Computed values

Task: estimate the HSE06 result for substitutional Hf on an Ga site near the amorphous HfO2/amorphous InGaZnO4 interface (4-coordinated site (all O) in amorphous InGaZnO4, 2.9 Å away from interface 1) (remark: one site in one model; shallow levels aren't counted).
Answer: stable charge q between the valence and conduction band edges of a-InGaZnO4 1 e

Q: What does r2SCAN give for N substituting for O, with H added, near the a-SiO2/a-InGaZnO4 interface (1.1 Å from interface 2 on the amorphous InGaZnO4 side) (remark: one site in one model; shallow levels aren't counted; a charge that is stable in HSE06 wasn't tried in r2SCAN)?
A: The stable charge q between the valence and conduction band edges of a-InGaZnO4 is 0.00 e.